Compound & Case & Method & Remark & Result \\
\hline
Si(100)-(2×1), with one NH2 and one H on each dimer, and every NH2 on the same side of the row & etch step (*Si)2(*SiH)Si(NH2) + HF(g) + H2O(g) → (*Si)(*SiH)SiF(NH2) + *SiH + H2O(g) (HF breaking the Si-Si back bond, with H2O as the proton's relay), 1.18 nm² cell & r2SCAN+rVV10 & - & newly formed Si–F bond distance in the product state 1.62 Å; newly formed Si–H bond distance in the product state 1.49 Å \\
α-quartz SiO$_2$(0001) with a geminal silanol density of 9.7 nm⁻² & etch step (*O)2SiF2 + CHF3(g) → (*O)SiF3 + *OCHF2 (CHF3 breaking the Si-O back bond), 1.44 nm² supercell & r2SCAN+rVV10 & - & newly formed Si–F bond distance in the product state 1.58 Å; newly formed O–C bond distance in the product state 1.35 Å \\
H-terminated Si$_{0.5}$Ge$_{0.5}$(100)-(2×1) with one H per dimer atom & etch step (*GeH)(*Si)2SiH + HF(g) → (*Si)2SiHF + *GeH2 (HF breaking the Si-Ge dimer bond), scission of the 2.46 Å bond at the Si center initially coordinated by one H (1.49 Å), two Si (2.35, 2.36 Å) and one Ge (2.46 Å), 1.22 nm² cell & r2SCAN+rVV10 & one random arrangement of the alloy & newly formed Si–F bond distance in the product state 1.61 Å; newly formed Ge–H bond distance in the product state 1.53 Å \\
β-Si3N4(0001) with 6.0 NH2 and 6.0 NH per nm² & etch step (*N)2(*NH)SiF + HF(g) → (*N)(*NH)SiF2 + *NH (HF breaking the Si-N back bond (to *N), with a neighbouring group of the surface as the proton's relay), 1.50 nm² cell & r2SCAN+rVV10 & - & d(Si–F) of the new bond in the product 1.60 Å; length of the new N-H bond in the product (shorter of two) 1.01 Å; length of the new N-H bond in the product (longer of two) 1.01 Å \\
amorphous Si2N2O with 1.7 NH2, 3.4 OH and 3.4 NH per nm² & etch step (*NH)(*O)SiF2 + HF(g) → (*O)SiF3···*NH2 (HF adding across the Si-N back bond; once the site has reacted with 1 HF), at the Si that starts bonded to F at 1.58, F at 1.60, O at 1.62 and N at 1.68 Å, 1.18 nm² cell & r2SCAN+rVV10 & its edge-sharing tetrahedra may be unusually reactive; one patch of a glass that a learned potential made; one site of one small amorphous model; the surface is metastable, as it has a lower form & newly formed Si–F bond distance in the product state 1.67 Å; newly formed N–H bond distance in the product state 1.02 Å \\